At the DFT-PBEsol level, TaPt (Cmcm) shows a ΔE relative to P4/mmm of 100.4 meV per atom, a Poisson's ratio (Voigt–Reuss–Hill average) of 0.390, a polycrystalline longitudinal sound velocity of 4.210 km s⁻¹, a polycrystalline transverse sound velocity of 1.786 km s⁻¹ and a θ_D from the mean sound velocity of 237.1 K.